Simulation summary

CoSi2, type A step (close-packed edge, {100}-type riser) between (111) terraces, CaF2-type, no reconstruction, step one layer high by LDA on rescaled PBEsol geometries (remark: the same calculation in r2SCAN+rVV10 missed its lab check) => ratio of step energies (this one's per length to that of the B step (close-packed, with a triangular microfacet)) 1.27, step formation energy per length (extrapolated to an isolated step from terraces 5.4 to 15.2 Å wide) 227.8 meV/Å